DFT results

Task: estimate the DFT-r2SCAN result for YNi2RuB (P4/mmm).
Answer: ⟨V$_{Bader}$⟩(Y) 13.3 Å^3, ⟨V$_{Bader}$⟩(Ni) 13.5 Å^3, ⟨V$_{Bader}$⟩(Ru) 17.9 Å^3 and ⟨V$_{Bader}$⟩(B) 7.8 Å^3

Q: What does r²SCAN+rVV10 give for Fr$_2$RbTaPo$_4$ (I$\bar{4}$2m)?
A: The ⟨V$_{Bader}$⟩(Fr) is 46.5 Å^3, the ⟨V$_{Bader}$⟩(Rb) is 32.7 Å^3, the ⟨V$_{Bader}$⟩(Ta) is 21.1 Å^3 and the ⟨V$_{Bader}$⟩(Po) is 61.0 Å^3.

Q: What does r²SCAN+U give for BaTaV$_2$O$_8$ (P1)?
A: The ⟨V$_{Bader}$⟩(Ba) is 25.0 Å^3, the ⟨V$_{Bader}$⟩(Ta) is 9.2 Å^3, the ⟨V$_{Bader}$⟩(V) is 8.2 Å^3 and the ⟨V$_{Bader}$⟩(O) is 17.3 Å^3.

Q: What does r²SCAN+rVV10 give for C7H3NO6U (P212121)?
A: The ⟨V$_{Bader}$⟩(U) is 14.8 Å^3, the ⟨V$_{Bader}$⟩(C) is 9.0 Å^3, the ⟨V$_{Bader}$⟩(O) is 16.8 Å^3, the ⟨V$_{Bader}$⟩(N) is 12.8 Å^3 and the ⟨V$_{Bader}$⟩(H) is 6.2 Å^3.

Task: estimate the DFT-r2SCAN result for BiMg$_2$O$_2$(AsO$_4$) (Cmcm).
Answer: ⟨V$_{Bader}$⟩(Bi) 21.1 Å^3, ⟨V$_{Bader}$⟩(Mg) 4.9 Å^3, ⟨V$_{Bader}$⟩(As) 7.4 Å^3 and ⟨V$_{Bader}$⟩(O) 15.4 Å^3

Q: What does r²SCAN+rVV10 give for Sr3GdSb3 (Cc)?
A: The ⟨V$_{Bader}$⟩(Sr) is 20.9 Å^3, the ⟨V$_{Bader}$⟩(Gd) is 21.4 Å^3 and the ⟨V$_{Bader}$⟩(Sb) is 49.6 Å^3.

Q: What does DFT-r2SCAN give for ScPd$_5$Si (P4/mmm)?
A: The ⟨V$_{Bader}$⟩(Sc) is 9.9 Å^3, the ⟨V$_{Bader}$⟩(Pd) is 17.7 Å^3 and the ⟨V$_{Bader}$⟩(Si) is 10.0 Å^3.

Task: estimate the DFT-r2SCAN result for Li$_2$TlNbS$_4$ (I$\bar{4}$2m).
Answer: ⟨V$_{Bader}$⟩(Li) 4.2 Å^3, ⟨V$_{Bader}$⟩(Tl) 29.8 Å^3, ⟨V$_{Bader}$⟩(Nb) 14.1 Å^3 and ⟨V$_{Bader}$⟩(S) 34.6 Å^3

Q: What does DFT-r2SCAN give for Fe$_4$Ni$_{15}$Zn (P4/mmm)?
A: The ⟨V$_{Bader}$⟩(Fe) is 10.1 Å^3, the ⟨V$_{Bader}$⟩(Ni) is 11.1 Å^3 and the ⟨V$_{Bader}$⟩(Zn) is 10.5 Å^3.

Task: estimate the r²SCAN+rVV10 result for Ba$_2$GeBiAs (P2$_1$/m).
Answer: ⟨V$_{Bader}$⟩(Ba) 30.8 Å^3, ⟨V$_{Bader}$⟩(Ge) 27.3 Å^3, ⟨V$_{Bader}$⟩(Bi) 52.7 Å^3 and ⟨V$_{Bader}$⟩(As) 39.7 Å^3

Task: estimate the DFT-r2SCAN result for CsAgTeF6 (P1).
Answer: ⟨V$_{Bader}$⟩(Cs) 35.0 Å^3, ⟨V$_{Bader}$⟩(Ag) 25.4 Å^3, ⟨V$_{Bader}$⟩(Te) 16.1 Å^3 and ⟨V$_{Bader}$⟩(F) 15.9 Å^3

Task: estimate the DFT-r2SCAN result for ordered Sc$_3$Ga$_{0.25}$Al$_{0.75}$ (P4/mmm).
Answer: ⟨V$_{Bader}$⟩(Sc) 15.9 Å^3, ⟨V$_{Bader}$⟩(Ga) 35.1 Å^3 and ⟨V$_{Bader}$⟩(Al) 36.6 Å^3

Q: What does DFT-r2SCAN give for Y$_4$Ru$_2$Zn (R$\bar{3}$m)?
A: The ⟨V$_{Bader}$⟩(Y) is 17.3 Å^3, the ⟨V$_{Bader}$⟩(Ru) is 34.4 Å^3 and the ⟨V$_{Bader}$⟩(Zn) is 21.3 Å^3.

Q: What does DFT-r2SCAN give for C14 LuMg$_2$ (P6$_3$/mmc)?
A: The ⟨V$_{Bader}$⟩(Lu) is 25.5 Å^3 and the ⟨V$_{Bader}$⟩(Mg) is 18.0 Å^3.

Q: What does DFT-r2SCAN give for VRuRhPt (Pmmm)?
A: The ⟨V$_{Bader}$⟩(V) is 9.0 Å^3, the ⟨V$_{Bader}$⟩(Ru) is 14.5 Å^3, the ⟨V$_{Bader}$⟩(Rh) is 14.5 Å^3 and the ⟨V$_{Bader}$⟩(Pt) is 16.9 Å^3.

Task: estimate the DFT-r2SCAN result for Ca$_3$ScAg$_4$ (P4/mmm).
Answer: ⟨V$_{Bader}$⟩(Ca) 15.0 Å^3, ⟨V$_{Bader}$⟩(Sc) 12.6 Å^3 and ⟨V$_{Bader}$⟩(Ag) 32.8 Å^3